{"compound": "bare Mo(110) versus α-cristobalite SiO2(101) with 4.9 NH2 per nm²", "system": "initial uptake of MoCl5 after the inhibitor aniline (100 Pa; a layer with a one-molecule gap in each cell wherever it stays), p_precursor = 10 Pa", "method": "transition-state theory on optB88-vdW//r2SCAN+rVV10 (no better than guessing on published processes)", "remark": "r2SCAN+rVV10 missed its lab check on sticking probabilities; first steps on ideal surfaces, not a film's selectivity; the slab has a lower form; this approach missed its lab check on selectivity; uptake on Mo(110) may be too high", "log10 of the uptake rate on Mo(110) over that on aminated cristobalite (250 °C)": 0.0, "log10 of the uptake rate on Mo(110) over that on aminated cristobalite (400 °C)": 0.0, "log10 of the uptake rate on Mo(110) over that on aminated cristobalite (550 °C)": 0.1}